Calculations on monoclinic Hg$_{2}$AgCsSi$_{2}$Te$_{6}$ (P2/c) with r2SCAN+rVV10 yield a theoretical bandgap of 1.33 eV.